* 3R-MoSe₂, two-dimensional crystal, 4 layers: PBE+D3(BJ) (remark: doubtful) electron affinity 4.2 eV
* Si₂CGe(11-20) slab in P3m1, 6.8 Å film: PBEsol electron affinity 4.4 eV
* GeS, two-dimensional crystal: LAK electron affinity 3.1 eV
* GaInN₂(100) slab in Pmn2₁, 10.2 Å film: PBE+D3(BJ) electron affinity 4.7 eV
* TaNbO5 in Cm, (010) surface, 7.7 Å film: PBE electron affinity 4.0 eV
* delafossite InCuO₂(11-20) slab in R-3m, 8.3 Å film: PBEsol electron affinity 4.3 eV
* GeBrI in P3m1, two-dimensional crystal, 2 layers: rev-vdW-DF2 (remark: doubtful) electron affinity 3.9 eV
* GaIn₃Te₂Se₂(100) slab in C2, 8.1 Å film: LDA (remark: doubtful: the cells may differ in a second way, such as a distortion that only some of them made, so their differences needn't come from the stated change) electron affinity 4.7 eV
* InGaS2 in P-3m1, sheet, 3 layers: PBE+D3(BJ) (remark: doubtful) electron affinity 4.4 eV
* Te₂Se(100) slab in C2, 10.8 Å film: HSE03 electron affinity 4.1 eV
* 4H-SnS₂, two-dimensional crystal, 1 layer: HSE06@PBE electron affinity 4.9 eV; vs expt.: SnS2 (P-3m1): electron affinity 4.2 eV
* BiSb₃S₃Te₃ in Cm, two-dimensional crystal, 2 layers: revPBE+D3(BJ) (remark: doubtful) electron affinity 5.4 eV